DFT results

Calculations on the reaction O-H* + HfCl4 → O-HfCl3* + HCl at a full inhibitor layer of benzotriazole (bound by benzotriazole + OH* → C6H4N3* + H2O; 4.2 per nm²), less one molecule per cell, on amorphous HfO2 with 6.7 OH/nm² (1.19 nm² periodic slab model) with r²SCAN+rVV10 (remark: an unconfirmed saddle; one patch of a glass that a learned potential made) yield a Bader partial charge on the reacting H atom in the transition-state structure of 0.44 e, a Bader partial charge on the reacting Hf atom in the transition-state structure of 2.54 e and a Bader partial charge on the reacting Cl atom in the transition-state structure of -0.44 e.